| formula | symmetry | case | functional | remark | result |
|---|---|---|---|---|---|
| tetradymite-type Bi₂Te₂Se(0001) surface | - | terminated by Te over Bi, from the bulk band edges | hybrid DFT (HSE06) | - | ionization energy 5.3 eV |
| BaSb₂B₂O₇ | R32 | Be_B defect, at the allowed chemical potentials that minimize its formation energy | r2SCAN with HSE06 band edges | further charges may be stable | formation energy with Fermi level in mid gap 1.01 eV |
| Mg₂ZnS₃ | Cc | Va_Mg defect, 4a site, fractional coordinates 0, 0.08, 0, growth limit where the defect forms most readily | r2SCAN with HSE06 band edges | further charges may be stable | formation energy with Fermi level at valence band top (charge +4) 0.94 eV; formation energy with Fermi level at valence band top (charge +3) 0.55 eV; formation energy with Fermi level at valence band top (charge +2) 0.95 eV; formation energy with Fermi level at valence band top (charge 0) 2.92 eV; formation energy with Fermi level at valence band top (charge -1) 3.86 eV; formation energy with Fermi level at valence band top (charge -2) 6.00 eV |
| C | Fd-3m | N on C's site next to O on C's site | hybrid DFT (HSE06) | shallow levels aren't counted | highest stable charge 1 e; lowest stable charge -1 e |